At the DFT (PBEsol) level, As1 Cl5 Fr2 (I4mm, No. 107) (-0.75% biaxial strain in the (001) plane) shows an ε_s of 6.9.